Task: estimate the MACE-MPA-0+D3(BJ) (machine-learned potential) result for Be_In in thortveitite-type In2Ge2O7 (1/6 substitution).
Answer: substitution energy 0.2 eV

Task: estimate the OFR2 result for Y_Ba in BaMg2Si2 (I4/mmm, No. 139) (1/5 substitution) (remark: doubtful: it includes the strain energy of another functional's geometry).
Answer: substitution energy 0.7 eV